tetragonal Pt₈CuAg [P4/m] / r2SCAN meta-GGA / formation energy: 0.0 eV per atom
CaCoPd2Ga4 [R-3m] / GGA-PBEsol / formation energy: -0.5 eV per atom